Simulation summary

According to DFT (PBEsol), CaLaIn4 in Imm2 (-2% uniaxial strain along [100]) has a DOS within ~0.2 eV of E$_F$ of 0.544 states/eV per atom, an E(ε) − E(0) of 2.248 meV atom⁻¹ and a tension-positive uniaxial stress of -1.380 GPa.
According to DFT (PBEsol), AgPd$_2$W in P4/mmm (under biaxial strain of -0.75% in the (001) plane) has a frequency of the lowest Γ-point optical mode (negative values denote imaginary frequencies) of 92.55 cm⁻¹.
According to DFT (r2SCAN), ZrKCsF$_6$ in P312 (-4.5% biaxial (10$\bar{1}$0) strain at constant perpendicular cell length) has a mean nearest-neighbour distance of 2.171 Å, a minimum first-shell distance around F of 2.011 Å and a largest F–ligand distance in the first coordination shell of 2.012 Å.
At the DFT (LDA) level, BiSbNb$_2$O$_8$ in P$\bar{1}$ (remark: doubtful) shows a harmonic average of the effective mass of holes over crystal directions of 1.905 m_e.
According to DFT (r2SCAN), trigonal GeTiS2Se2 in #156 has a DOS within ~0.4 eV of E$_F$ of 0.189 states/eV per atom.
According to DFT (PBEsol), AgTi in P$\bar{6}$m2 (3/3 SL) has a ρ$_{0λ}$ along c of 38.88 10⁻¹⁶ Ω m².
According to DFT (PBEsol), Al$_2$GaPtCa in I4mm has a K$_0$ of 86 GPa.
At the rev-vdW-DF2 level, ordered Sc$_2$Se$_{1.75}$S$_{1.25}$ in C2 (remark: doubtful: it includes the strain energy of another functional's geometry) shows a formation energy referenced to the Fddd phases of Sc$_2$S$_3$ and Sc$_2$Se$_3$ of 6.991 meV atom⁻¹.
At the hybrid DFT (HSE06) level, InNaCs$_2$H$_6$ in Fm$\bar{3}$m (pressure: 3 GPa) shows a calculated energy gap of 2.40 eV.
According to DFT (PBEsol), Sr4Bi2O in I4/mmm has a mean atomic volume of 30.8 Å^3/atom.
At the DFT (r2SCAN) level, Sb$_3$AlN$_3$As in Pm shows a heat of formation of 0.03 eV per atom.
At the SG4 level, MoWTaHf in Cmm2 shows a heat of formation of 0.04 eV per atom.
At the DFT (PBEsol) level, CdZnSr$_2$O$_2$S$_2$ in Cm shows a frequency of the lowest Γ-point optical mode (negative values denote imaginary frequencies) of 54.88 cm⁻¹, an average high-frequency dielectric constant of 4.804 and a zero-frequency electronic refractive index (directional average) of 2.192.
At the hybrid DFT (HSE06) level, Co$_2$YSiAs in Fmm2 (remark: doubtful) shows a mean atomic volume of 15.5 Å^3/atom.
At the DFT (r2SCAN) level, Mo3HfCN3 in P4mm shows a mean atomic volume of 10.6 Å^3/atom.
At the EAM (force field) level, CuAg$_2$Mo$_2$ in I4mm (uniaxial [001] strain of +0.8%) (remark: doubtful: it relaxed to a cell whose proportions differ from the given one's by over 8%) shows an E(ε) − E(0) of 0.191 meV atom⁻¹ and a tension-positive uniaxial stress of 0.450 GPa.